## AuAgCs₂Cl₂Br₄ in I4/mmm
DFT-PBEsol results
compression modulus: 17 GPa

## PbCoIrO₆ in P312, neutral oxygen interstitial, 27-atom cell, chemical potentials of the pure elements
DFT (LDA) results
remark: doubtful: it includes the strain energy of another functional's geometry
formation energy E_f: 0.7 eV

## scheelite-type VLuO₄, cadmium substitutional on vanadium, 1 in every 4 substituted
mBEEF results
total spin moment m_s of the cell: 3 Bohr magnetons
max. atomic spin moment m_s: 0.643 Bohr magnetons

## ordered PdIn₀.₇₅Al₀.₂₅ in P4/mmm
DFT-PBEsol results
compression modulus: 144 GPa

## GeSiC in I4₁md
DFT-r2SCAN results
density of states N(E) averaged over approximately E_F ± 0.2 eV: 0.094 states/eV per atom

## ordered SrAs₁.₅P₁.₅ in Cm
DFT-r2SCAN results
density ρ: 4.274 g cm⁻³
average nearest-neighbor distance ⟨d_NN⟩: 2.516 Å
lattice constant a: 9.436 Å
b-axis lattice constant: 7.546 Å
c-axis lattice parameter: 5.843 Å
conventional-cell β: 113.0 deg

## Co₂YP₂ in P-3m1
rMS-RPBEl results
density of states N(E) averaged over approximately E_F ± 0.4 eV: 0.658 states/eV per atom

## 8H-SiC
DFT-HSE06 results
lattice constant a: 3.074 Å
c-axis lattice parameter: 20.10 Å
observed: a = 3.078, c = 20.108 Å (8H)

## GaCuRhTa(110) slab in F-43m, 4.3 Å thick
DFT-HSE06 results
calculated band gap: 0.0 eV

## Hf3Zr9O4 in R32, neutral B interstitial, 32-atom cell
DFT-r2SCAN results
density of states N(E) averaged over approximately E_F ± 0.4 eV: 0.577 states/eV per atom

## Hf2PtAu, (001) film, about 13 Å thick (on the ordered crystal's own axes)
v2-sregTM results
density of states N(E) averaged over approximately E_F ± 0.2 eV: 0.676 states/eV per atom

## cubic perovskite NbBaO₃ in Pm-3m, antimony substitutional on niobium, 1 in every 8 substituted
DFT-PBEsol results
remark: doubtful: the k-mesh, or the interpolation on it, may be too coarse
density of states N(E) averaged over approximately E_F ± 0.4 eV: 0.310 states/eV per atom

## GaAu in Pnma, zinc substitutional on gallium, 1 in every 16 substituted
DFT-r2SCAN results
density of states N(E) averaged over approximately E_F ± 0.4 eV: 0.248 states/eV per atom

## Cu₅Se₂O in P2₁/m
DFT-PBEsol results
density of states N(E) averaged over approximately E_F ± 0.4 eV: 0.381 states/eV per atom

## Y3Zn4Ga4 in C2/m
r2SCAN+D3(BJ) results
density of states N(E) averaged over approximately E_F ± 0.4 eV: 0.237 states/eV per atom

## AlWO₄ in C2/m, platinum substitutional on aluminum, 1 in every 8 substituted
DFT-r2SCAN results
calculated width of the largest electronic gap close to E_F: 0.580 eV
calculated E_gap (HOMO-LUMO): 0.028 eV

## NiPdCo₆(11-20) slab in P3m1, 5.0 Å thick
DFT-HSE06 results
remark: doubtful: the run may have ended in a false, metastable or unconverged electronic or spin state
E_vac − E_F: 4.4 eV

## NbTa₂Sc₃C₆, (010)-cut slab, ~14 Å thick ({11-20} of the parent hexagonal lattice)
DFT-HSE06 results
density of states N(E) averaged over approximately E_F ± 0.2 eV: 0.168 states/eV per atom

## ZnCdMg₂O₄ in I-42m
MACE-MPA-0 (machine-learned potential) results
ΔH_f: -2.0 eV/atom

## SnZnSb₂ in I-42d, vanadium substitutional on tin, 10% V doping
Hartree-Fock results
remark: doubtful: the k-mesh, or the interpolation on it, may be too coarse
total spin moment m_s of the cell: 3 Bohr magnetons

## K₅HBr₄ in I4/mmm, cesium substitutional on potassium (next to 6 Br), 1 in every 15 substituted
AM05 results
substitution energy: 0.0 eV

## Sr₂Sb₂O₂Se₃ in C2/m
DFT-r2SCAN results
average distance between Sr and its 3 nearest neighbours: 2.502 Å

## ordered Mg₀.₂₅Zn₀.₇₅Rh in R-3m
SOGGA11 results
density of states N(E) averaged over approximately E_F ± 0.4 eV: 0.860 states/eV per atom

## L12 Pd₃Fe in Pm-3m, scandium substitutional on palladium, 1 in every 24 substituted
DFT-PBEsol results
substitution energy: -1.7 eV